We ran LDA on an atomically thin sheet of ordered AlTe0.5Se0.5 (remark: doubtful) and found that its conduction band minimum below the vacuum level is 3.65 eV. When the (110) facet of Si2CGe [#122] (8.8-Å-thick slab) is calculated with HSE03, the conduction band minimum below the vacuum level is 4.69 eV. We ran PBEsol on the (010) facet of ordered Cd0.6Zn0.4S [#8] (4.0-Å-thick slab) and found that its conduction band minimum below the vacuum level is 3.70 eV. In the lab, AlN (P63mc) shows an electron affinity of 1.9 eV. We ran PBEsol on the (110) surface of AlN [Fm-3m] (17.2 Å film) and found that its conduction band minimum below the vacuum level is 3.34 eV.